## Cl9 K3 Mn2 Sn1 in P-3m1, #164
r²SCAN+U+rVV10 results
volume: 27.6 A^3/atom

## Sc6FeGe2 in P-62m
r²SCAN results
volume: 20.4 A^3/atom